* SiO2 (#92), α-cristobalite structure, in tension along [110], other stresses relaxed: DFT-r2SCAN (remark: the structure may change to another form before the highest stress; past the first instability in r2SCAN) transverse strain along [001] at 15% tensile strain 3.3 %, transverse strain along [001] at 15.3% tensile strain 3.2 %, transverse strain along [001] at 15.6% tensile strain 3.2 %, transverse strain along [001] at 16.2% tensile strain 3.0 %, transverse strain along [001] at 17.5% tensile strain 2.4 %, transverse strain along [001] at 20% tensile strain 1.4 %
* TiSi2 (#180), C40 structure, in tension along [0001], other stresses relaxed: DFT-r2SCAN (remark: past the first instability in r2SCAN) transverse strain along [2-1-10] at 12.5% tensile strain -0.8 %, transverse strain along [2-1-10] at 15% tensile strain -0.9 %, transverse strain along [2-1-10] at 17.5% tensile strain -1.0 %, transverse strain along [2-1-10] at 20% tensile strain -1.3 %, transverse strain along [2-1-10] at 22.5% tensile strain -1.5 %, transverse strain along [2-1-10] at 25% tensile strain -1.8 %
* InAs (#216), in compression along [110], other stresses relaxed: DFT-r2SCAN (remark: past the first instability in r2SCAN) transverse strain ε_⊥ orthogonal to [001] and the load under an applied compressive strain of 14% 0.9 %, transverse strain ε_⊥ orthogonal to [001] and the load under an applied compressive strain of 16% 1.1 %, transverse strain ε_⊥ orthogonal to [001] and the load under an applied compressive strain of 18% 1.9 %, transverse strain ε_⊥ orthogonal to [001] and the load under an applied compressive strain of 19% 2.8 %, transverse strain ε_⊥ orthogonal to [001] and the load under an applied compressive strain of 20% 5.2 %
* TiN (#225), under a constant hydrostatic pressure of 8 GPa, in tension along [111], other stresses relaxed, stress and strain counted from the hydrostatic state: DFT-r2SCAN (remark: past the first instability in r2SCAN) transverse strain along [1-10] at 17.5% tensile strain -3.3 %
* MoSi2 (#180), C40 structure, in tension along [10-10], other stresses relaxed: DFT-r2SCAN (remark: treated as a metal, though r2SCAN gives it a small gap) transverse strain along [-12-10] at 13.9% tensile strain -1.6 %, transverse strain along [-12-10] at 15% tensile strain -1.7 %, transverse strain along [-12-10] at 16.2% tensile strain -1.8 %, transverse strain along [-12-10] at 17.5% tensile strain -1.8 %
* WC (#187), WC-type structure, under a constant hydrostatic tension of 2 GPa, in tension along [2-1-10], other stresses relaxed, stress and strain counted from the hydrostatic state: DFT-r2SCAN transverse strain perpendicular to the loading direction and to [0001] at 15% tensile strain -4.5 %, transverse strain perpendicular to the loading direction and to [0001] at 17.5% tensile strain -5.3 %, transverse strain perpendicular to the loading direction and to [0001] at 20% tensile strain -6.1 %, transverse strain perpendicular to the loading direction and to [0001] at 22.5% tensile strain -7.0 %, transverse strain perpendicular to the loading direction and to [0001] at 25% tensile strain -8.3 %, transverse strain perpendicular to the loading direction and to [0001] at 27.5% tensile strain -9.5 %
* HfS2 (#164), 1T polytype, in tension along [2-1-10], other stresses relaxed: r2SCAN+rVV10 (remark: past the first instability in r2SCAN+rVV10) transverse strain perpendicular to the loading direction and to [01-10] at 25.6% tensile strain -12.9 %
* BeSe (#216), in tension along [100], other stresses relaxed: DFT-r2SCAN transverse strain perpendicular to the loading direction and to [010] at 15% tensile strain -2.9 %, transverse strain perpendicular to the loading direction and to [010] at 17.5% tensile strain -3.2 %, transverse strain perpendicular to the loading direction and to [010] at 20% tensile strain -3.4 %, transverse strain perpendicular to the loading direction and to [010] at 22.5% tensile strain -3.6 %, transverse strain perpendicular to the loading direction and to [010] at 25% tensile strain -3.7 %, transverse strain perpendicular to the loading direction and to [010] at 27.5% tensile strain -3.8 %
* PtAl2 (#225), fluorite-type structure, in compression along [110], other stresses relaxed: DFT-r2SCAN [001] lateral strain at a longitudinal compressive strain of 0.8% 0.4 %, [001] lateral strain at a longitudinal compressive strain of 2% 1.0 %, [001] lateral strain at a longitudinal compressive strain of 4% 2.3 %, [001] lateral strain at a longitudinal compressive strain of 5% 3.0 %
* Mo (#229), ordered substitutional alloy with Ru occupying 1/16 of the Mo sites, neutral Mo15Ru cell of symmetry Pm-3m, in tension along [100], other stresses relaxed: DFT-r2SCAN transverse strain perpendicular to the loading direction and to [010] at 1% tensile strain -0.3 %, transverse strain perpendicular to the loading direction and to [010] at 2.5% tensile strain -0.6 %, transverse strain perpendicular to the loading direction and to [010] at 5% tensile strain -1.3 %, transverse strain perpendicular to the loading direction and to [010] at 7.5% tensile strain -1.9 %, transverse strain perpendicular to the loading direction and to [010] at 10% tensile strain -2.6 %, transverse strain perpendicular to the loading direction and to [010] at 11.2% tensile strain -3.0 %
* ZnSe (F-43m), in tension along [110], other stresses relaxed: DFT-r2SCAN transverse strain perpendicular to the loading direction and to [001] at 15% tensile strain 0.8 %, transverse strain perpendicular to the loading direction and to [001] at 17.5% tensile strain 0.9 %, transverse strain perpendicular to the loading direction and to [001] at 20% tensile strain 1.1 %, transverse strain perpendicular to the loading direction and to [001] at 22.5% tensile strain 1.2 %, transverse strain perpendicular to the loading direction and to [001] at 25% tensile strain 1.2 %, transverse strain perpendicular to the loading direction and to [001] at 27.5% tensile strain 1.2 %
* ZrN (Fm-3m), under a constant hydrostatic pressure of 4 GPa, in tension along [111], other stresses relaxed, stress and strain counted from the hydrostatic state: DFT-r2SCAN (remark: past the first instability in r2SCAN) transverse strain perpendicular to the loading direction and to [1-10] at 37.5% tensile strain -4.7 %, transverse strain perpendicular to the loading direction and to [1-10] at 40% tensile strain -4.7 %, transverse strain perpendicular to the loading direction and to [1-10] at 42.5% tensile strain -4.9 %, transverse strain perpendicular to the loading direction and to [1-10] at 45% tensile strain -5.0 %, transverse strain perpendicular to the loading direction and to [1-10] at 47.5% tensile strain -5.5 %
* BAs (#216), in compression along [110], other stresses relaxed: DFT-r2SCAN transverse strain ε_⊥ orthogonal to [001] and the load under an applied compressive strain of 12% 0.3 %, transverse strain ε_⊥ orthogonal to [001] and the load under an applied compressive strain of 14% 0.6 %, transverse strain ε_⊥ orthogonal to [001] and the load under an applied compressive strain of 16% 1.5 %, transverse strain ε_⊥ orthogonal to [001] and the load under an applied compressive strain of 18% 2.6 %, transverse strain ε_⊥ orthogonal to [001] and the load under an applied compressive strain of 18.5% 3.3 %, transverse strain ε_⊥ orthogonal to [001] and the load under an applied compressive strain of 20% 4.5 %
* PtSi (#62), MnP-type structure, axes b < a < c, in tension along [010], other stresses relaxed: DFT-r2SCAN (remark: in r2SCAN the structure is unstable, or nearly so, even before it's strained) transverse strain perpendicular to the loading direction and to [100] at 15% tensile strain -7.2 %, transverse strain perpendicular to the loading direction and to [100] at 16.2% tensile strain -8.2 %, transverse strain perpendicular to the loading direction and to [100] at 17.5% tensile strain -9.7 %
* Si (P63/mmc), hexagonal-diamond structure, in tension along [10-10], other stresses relaxed: DFT-r2SCAN transverse strain perpendicular to the loading direction and to [-12-10] at 1% tensile strain -0.1 %, transverse strain perpendicular to the loading direction and to [-12-10] at 2.5% tensile strain -0.3 %, transverse strain perpendicular to the loading direction and to [-12-10] at 5% tensile strain -0.6 %, transverse strain perpendicular to the loading direction and to [-12-10] at 7.5% tensile strain -0.9 %, transverse strain perpendicular to the loading direction and to [-12-10] at 10% tensile strain -1.1 %, transverse strain perpendicular to the loading direction and to [-12-10] at 12.5% tensile strain -1.5 %
* Co (#225), in tension along [100], other stresses relaxed: DFT-PBEsol (remark: past the first instability in PBEsol) transverse strain along [010] at 30% tensile strain -5.8 %, transverse strain along [010] at 32.5% tensile strain -6.1 %, transverse strain along [010] at 35% tensile strain -6.4 %, transverse strain along [010] at 37.5% tensile strain -6.6 %, transverse strain along [010] at 40% tensile strain -6.7 %, transverse strain along [010] at 42.5% tensile strain -6.9 %